DFT results

monoclinic HfO2 (space group P21/c), Zr_{Hf}-Ti_{Hf} pair, charge -1, spin 1/2, about C1 symmetry, nucleus: O with 1 Ti at 2.03 Å, 1 Zr at 2.03 Å and 1 Hf at 2.09 Å, 2.03 Å from the atom with the most spin by DD-PBE0 on HSE06 geometries → ¹⁷O A_iso 4.35 MHz, ¹⁷O dipolar hyperfine coupling T (A∥ = a_iso + 2T) -1.75 MHz, electric quadrupole interaction constant eQV_zz/h of O-17 -1.10 MHz, spin-up minus spin-down electron count in the atom's Voronoi cell 0.014 electrons
SiI2CH3 adsorbed on Si-terminated Mo5Si3(110) by optB88-vdW//rev-vdW-DF2 (remark: the same calculation in rev-vdW-DF2 missed its lab check; some starts fell apart, so it may be short-lived) → energy of formation from CH4(g), SiH4(g), HI(g) and H2(g) -2.61 eV
wurtzite Al0.75Sc0.25N with Si on 4.17% of the cation sites and C on 4.17% of the anion sites, stress-free, one quasi-random Al34Sc12Si2C2N46 cell, uniform polarization reversal through the layered hexagonal structure by HSE06 on r2SCAN+rVV10 geometries → calculated E_g (at the transition state) 3.06 eV
alpha-quartz SiO2 (space group P3221), Zr_{Si}-N_{O} pair, charge +2, spin 1/2, about C1 symmetry, nucleus: Si with 3 O at 1.58 to 1.69 Å and 1 N at 1.79 Å, 1.79 Å from the atom with the most spin by PBEsol on HSE06 geometries (remark: the isotropic part lacks core polarization) → ²⁹Si Fermi contact term 9.55 MHz, anisotropic HF interaction constant b for ²⁹Si (defined by A∥ = a + 2b) -1.60 MHz
MIM capacitor with TiN(001) electrodes, amorphous HfO2 and amorphous SiO2 dielectrics and 1.7 added O per nm², Si atom (bonded to 3 O at 1.61 to 1.66 Å and 1 Si at 2.41 Å; 1.4 Å from the defect's centre; 5.3 Å into the amorphous SiO2 from the electrode's outer plane) at an O vacancy (4.1 Å into the amorphous SiO2 from the electrode's outer plane) in a stack by LAK ΔSCF on r2SCAN geometries (remark: atoms' shifts narrowly missed their lab check; one small model of the interface; the stack has a lower, rebuilt form; the frozen core made Si's shifts 12% too large in test molecules) → defect-induced shift in the Si 2p binding energy of the same atom -1.03 eV
clean Ta(110) single-crystal surface, ordered monolayer of the phosphonic acid C6H6F9O3P (R-PO(OH)2 → RPO3H* + ½ H2, R = 1H,1H,2H,2H-perfluorohexyl), 3.26 molecules per nm², 1 per cell by rev-vdW-DF2 (remark: this kind of calculation missed its lab check; such changes were mostly too negative) → coating-induced work function change -2.22 eV
surface reaction Al(Me-amd)(CH3)* ⟶ Al(Me-amd)* + CH3* on a Cu(111) slab, Me-amd: N,N'-dimethylacetamidinate by RPBE//rev-vdW-DF2 (remark: this method puts whole depositions too far uphill) → reaction energy relative to isolated adsorbed species, without coadsorbate interactions 0.48 eV
4H-SiC (space group P63mc), Cd on Si's site, 4H polytype, charge -1, spin 1/2, on the hexagonal site of Si, about C1 symmetry, nucleus: C with 3 Si at 1.84 to 1.85 Å and 1 Cd at 2.22 Å, with the most spin by r2SCAN on HSE06 geometries → spin-up minus spin-down electron count in the atom's Voronoi cell 0.421 electrons
H at an O vacancy site in amorphous In La oxide with In and La in the atomic ratio 5:1 by HSE06 (relaxed in HSE06) (remark: a learned potential made the glass; not checked against measurements; the RPA puts such levels lower in energy; some of its traps are shallow in r2SCAN, and may ionise in a larger cell) → standard deviation of the (+1/-1) charge transition level over sites 0.35 eV, σ of ε(+1/-1) over sites, after any downhill hop at each charge 0.24 eV
S-site-doped 2H-MoS2 (P63/mmc) with an atomic ratio P/(S + P) of 1.56% (5.8×10²⁰ cm⁻³), bulk layered crystal, periodic array of neutral dopants, at the undoped r2SCAN+rVV10 lattice, no spin-orbit coupling by r2SCAN on r2SCAN+rVV10 geometries (remark: not checked against measurements) → scattering potential of the dopant for valence band holes (product of cell volume and r.m.s. matrix element, wave vector change 0.57 Å⁻¹, 0.48 eV from the band edge) 110 eV Å³
the reaction TiCpCl3* + Si* → TiCpCl2* + SiCl* on Si/Ti-terminated Ti5Si3(0001) by harmonic transition-state theory on r2SCAN+rVV10//rev-vdW-DF2 (remark: the same calculation in rev-vdW-DF2 missed its lab check on barriers; run without spin, with rev-vdW-DF2's change with spin added; the program warned about an electronic state; an adsorbate's ring lies on the surface, and has nearly left its metal) → log10(k_rev/s⁻¹) at 300 °C, per site at unit coverages -11.5
Si32C16O48H32 model of organosilicate glass (SiCOH) in which one bridge in four is CH2, reaction Si-C + H2S → Si-SH + H-C of one molecule with one Si-C bond, at one 1.9 Å bond picked for a low product, with the attacked Si bonded to 1 O and 3 C, and the leaving C to 2 H and 2 Si at angles of 108°, 109° and 117° to the bond by r2SCAN+rVV10 (remark: this method missed its lab check on reaction energies; the glass is a bond-switching model) → overall reaction energy from the free gas molecule and guest-free glass to the product (negative if downhill) -0.64 eV
InP, Se_{P}-Mg_{In} pair, charge 0 by DFT (r2SCAN) (remark: such values missed their lab check, which had only other elements; one k-point can split like atoms by about 0.3 eV) → P 2p ΔBE (initial state, defective minus perfect crystal, 3-atom average at 3.1 Å from the defect center) -0.46 eV, In 3d ΔBE (initial state, defective minus perfect crystal, 3-atom average at 3.4 Å from the defect center) 0.35 eV, In 3d ΔBE (initial state, defective minus perfect crystal, 5-atom average at 4.3 Å from the defect center) -0.07 eV, In 3d ΔBE (initial state, defective minus perfect crystal, 3-atom average at 5.2 Å from the defect center) -0.10 eV, P 2p ΔBE (initial state, defective minus perfect crystal, 2-atom average at 5.3 Å from the defect center) 0.11 eV
amorphous InGaZnO4 with 6.9 OH/nm², reaction O-H* + O-SiMe2(NMe2)* → (O)2SiMe2* + HNMe2 (later ligand exchange; following O-H* + SiMe2(NMe2)2 → O-SiMe2(NMe2)* + HNMe2; the grafted Si is bonded to one O of the surface), 1.16 nm² cell by rev-vdW-DF2//r2SCAN+rVV10 (remark: r2SCAN+rVV10 missed its lab check on barriers; a higher saddle may lie on the way; may be largely strain; one patch of a glass that a learned potential made; other bonds change too; the path ends above the lowest product, and the step's own rise may be far lower; the saddle covers only part of the step) → max(E_j − E_i) over all states i and later states j of the reaction path, including the desorbed state 1.08 eV
reaction Al(N(CH3)2)(Me-amd)* → Al(Me-amd)* + N(CH3)2* on Al/Cu-terminated θ-CuAl2(101), Me-amd: N,N'-dimethylacetamidinate by harmonic transition-state theory on optB88-vdW//rev-vdW-DF2 (remark: the same calculation in rev-vdW-DF2 missed its lab check on barriers) → 200 °C forward rate constant, log10(k/s⁻¹) 5.4, 300 °C forward rate constant, log10(k/s⁻¹) 6.8, 400 °C forward rate constant, log10(k/s⁻¹) 7.8, log10(k_rev/s⁻¹) at 300 °C, per site at unit coverages 10.6
bare monoclinic ZrO2(-111), Cl atom (bonded to 3 Zr of the surface) of the adsorbed product of the step SiCl3* → SiCl2* + Cl* (earlier: Si2Cl6 dissociates at its bond to SiCl3; SiCl3 = trichlorosilyl), coverage 0.75 per nm² by r2SCAN on r2SCAN+rVV10 geometries (remark: the product may have lower forms) → Cl Bader charge (ground state) -0.70 e, Bader atomic charge q(Cl) in the core-hole final state, hole charge counted 0.00 e, screening electrons gained by the adsorbate with the core hole (Bader count, which overstates charge transfer) 0.23
Ge, N_{Ge}-N_{Ge} pair, at the measured lattice, charge 0, D3d symmetry, local vibrational mode: the 3rd highest of 3 by DFT (r2SCAN) (remark: a nearby empty level may soften the modes too much; the cell may be too small) → mode frequency (harmonic) 309 cm⁻¹, harmonic frequency calculated in the 64-atom host supercell with one k-point 311 cm⁻¹, harmonic vibrational wavenumber after double ¹⁴N → ¹⁵N substitution of the defect's two N atoms 305 cm⁻¹
O vacancy decorated with 2 F atoms near the amorphous HfO2/amorphous Al2O3 interface, 0.1 Å into the amorphous Al2O3 from interface 1 by hybrid DFT (HSE06) (remark: one site in one model; a metastable level; includes a wider rearrangement of the stack; its depth differs with its charge; this method missed its lab check) → ε(+1/0) − E_VBM, a-HfO2 1.11 eV
amorphous oxide of In and Zn in the atomic ratio 2:1, In atom (bonded to 5 O; to 6 O without the defect; 3.94 Å from the defect) at an O vacancy (charge +2; the missing O was bonded to 3 In and 1 Zn; nearest metals In at 2.3 Å, Zn at 2.4 Å, In at 2.7 Å, In at 2.8 Å and In at 3.0 Å) by DFT (r2SCAN) (remark: not checked against measurements; a learned potential made the glass; includes a lasting rearrangement of the glass; without the cell's charged background, about 0.2 eV higher per unit of positive charge; with the core hole its sign may differ) → ΔE_B(In 1s, initial state) with respect to the pristine-film In average -0.28 eV, In 1s binding energy shift without final-state effects, relative to the same atom in the absence of the defect 0.14 eV
tetragonal ZrO2:Mg,Mo (P42/nmc, 6.25% Mg and 6.25% Mo relative to all cations), stress-free, one quasi-random Zr28Mg2Mo2O64 cell by HSE06 on r2SCAN+rVV10 geometries (remark: not checked against measurements) → highest occupied level relative to that of the polar Pca2_1 phase, aligned at the anions -0.13 eV, E_CBM − E_CBM(polar Pca21 phase), aligned at the anions 0.18 eV
perovskite-type BaTiO3 in which lead replaces 6 of the barium atoms in 8 formula units, one quasi-random cell, stress-free, space group P4mm, pseudocubic axes a ≤ b ≤ c, single domain at 0 K and fixed strain by DFT (PBEsol) (remark: the same calculation in r2SCAN+rVV10 missed its lab check; the cell is polar, so this may be a frozen ferroelectric's response) → avg. static dielectric constant κ 104, static dielectric tensor component ε_aa 143, total (electronic + ionic) dielectric constant along b 143, static permittivity ε_c 27.4
gas-phase abstraction reaction of ScBr3 with GeH3 to give ScBr2 and GeH3Br by ωB97M-V//ωB97X-D3(BJ) → Eckart tunneling correction factor for the highest transition state at 100 °C 1, Eckart tunneling correction factor for the highest transition state at 200 °C 1, Eckart tunneling correction factor for the highest transition state at 300 °C 1, Eckart tunneling correction factor for the highest transition state at 400 °C 1
amorphous multicomponent oxide with In, Ga and Zn cations in a mole ratio of 5:1:3, In atom (bonded to 6 O at 2.09 to 2.35 Å), defect-free, quenched sample 6 by LAK on r2SCAN geometries (remark: such values missed their lab check, which had only other elements; a learned potential made the glass) → ¹¹⁵In quadrupolar coupling constant C_Q -241 MHz
Si diffusion along the Σ13 (510)[001] symmetric tilt grain boundary in bcc Mo by RPBE (remark: the same calculation in r2SCAN missed its lab check) → energy of substitutional Si relative to the lowest-energy Si configuration there 0.03 eV, excess energy of the Si_Mo–V_Mo defect complex over the most favorable Si state there 0.81 eV, excess energy of interstitial or interstitialcy Si over the most favorable Si state there 0.00 eV
cubic Nb3Al (space group Pm-3n), freestanding 1.76 nm (100) film, 13 atomic layers, both faces Al/Nb-terminated, 300 K, current along the more conductive in-plane <100> axis by PBEsol on rescaled r2SCAN geometries (remark: not checked against measurements; functionals differ widely on its moments) → width-normalized ballistic conductance 10.6 G₀/nm, ballistic conductance normalised to cross-sectional area 0.471 ×10¹⁵ S/m², ratio of ballistic conductance per cross-sectional area to that of the bulk 0.487, relative conductivity σ/σ_bulk (constant-τ approximation, same τ for both) 0.307
amorphous oxide of Ga and Zn in the atomic ratio 2:1, Ga atom (bonded to 4 O; 2.43 Å from the defect) at interstitial H (charge +1; as a hydroxyl; nearest metals Ga at 2.4 Å, Zn at 2.5 Å, Zn at 2.6 Å, Ga at 2.8 Å and Ga at 3.1 Å) by DFT (r2SCAN) (remark: not checked against measurements; a learned potential made the glass; without the cell's charged background, about 0.2 eV higher per unit of positive charge; with the core hole its sign may differ) → ΔE_B(Ga 1s, initial state) with respect to the pristine-film Ga average 0.49 eV, Ga 1s binding energy shift without final-state effects, relative to the same atom in the absence of the defect 0.74 eV
amorphous oxide of In and Zn in the atomic ratio 1:5, O atom (neighbours Zn at 2.02 Å (which has 3 O), Zn at 2.05 Å (4 O), Zn at 2.08 Å (4 O), Zn at 2.11 Å (4 O), Zn at 2.17 Å (4 O); 2.75 Å from the defect) at an O vacancy (charge 0; the missing O was bonded to 4 Zn; nearest metals Zn at 1.7 Å, Zn at 1.8 Å, Zn at 1.9 Å, Zn at 2.1 Å and Zn at 3.2 Å), 1 eV broadening, energy scale calibrated to ZnO's measured peak by r2SCAN with half a core hole (remark: not checked against measurements; a learned potential made the glass; it may ionize in a larger cell) → O K-edge absorption cross section at the 1st of 3 peaks 1.32 Mb, O K-edge absorption cross section at the 2nd of 3 peaks 1.33 Mb, photoabsorption cross-section σ at the 3rd of 3 O K-edge peaks 0.47 Mb
isolated slab with 6 metal-atom layers built from bulk P42/nmc ZrO2 in the (101) orientation, indexed on a 3.6 × 3.6 × 5.2 Å cell, with 2 H2O taken up on each face, doped with 1 Sr for Zr and 1 O vacancy per 45 Å² cell, dopants in the middle layers by one-shot HSE06 on r2SCAN+rVV10 orbitals and geometries (remark: not checked against measurements; sensitive to the arrangement of H; the k-mesh can miss a band edge) → surface ionization potential on the side where the vacuum level lies higher 7.73 eV, ionisation energy I measured to the lower of the slab's two vacuum levels 7.59 eV, electron affinity (E_vac − E_C), higher-E_vac face 1.99 eV, electron affinity of the surface with the lower vacuum level 1.86 eV, calculated E_g (counting any surface states) 5.73 eV
Al(C2H5)2(MeCp) adsorbed on Al-terminated D023-ZrAl3(110) by RPBE//rev-vdW-DF2 (remark: the same calculation in rev-vdW-DF2 missed its lab check; some starts fell apart, so it may be short-lived) → ΔE_ads (negative for stable adsorption) 0.24 eV, energy of formation from Al(s), CH4(g) and H2(g) 10.76 eV
alpha-quartz GeO2, point defect N_{O}, net spin 2 μB at charge +1 and 1 μB at charge 0 by hybrid DFT (HSE06) (remark: the same atoms are lower as another defect) → (+/0) CTL above the VBM 1.44 eV, (+/0) CTL below the CBM 4.14 eV
*SiCl3N(C(CH3)(NCH3))(CH3) → *Me-amd + *SiCl3 on CoSi2(110) (Co/Si-term.), Me-amd: N,N'-dimethylacetamidinate by optB88-vdW//rev-vdW-DF2 (remark: the same calculation in rev-vdW-DF2 missed its lab check; a lower, chelated state may have been missed; the saddle is mainly another motion than the bond's breaking) → activation energy from the adsorbed reactant 0.73 eV
β-Ga2O3, Zn_{Ga}-Fe_{Ga} pair, charge +1, spin 3/2, on the Ga site with 4 O at a mean 1.84 Å and the Ga site with 6 O at a mean 2.00 Å, about C1 symmetry, nucleus: O with 1 Fe at 1.72 Å, 1 Zn at 2.07 Å and 1 Ga at 2.10 Å, 1.72 Å from the atom with the most spin by r2SCAN on HSE06 geometries (remark: the ground state is unsure) → electric quadrupole interaction constant eQV_zz/h of O-17 -5.07 MHz, spin-up minus spin-down electron count in the atom's Voronoi cell 0.297 electrons